Within HISS, a polar-face SiO2/4H-SiC structure with one Si atom near the interface replaced by C (2.1 Å into the amorphous SiO2 from interface 1, the Si face, (0001), of 4H-SiC against SiO2, at a site bonded to 4 O) (remark: one site in one model; one charge is only metastable; includes a wider rearrangement of the stack; the same calculation in HSE06 missed its lab check) is found to have a transition level above valence band of 4H-SiC (+1/0) of -1.06 eV.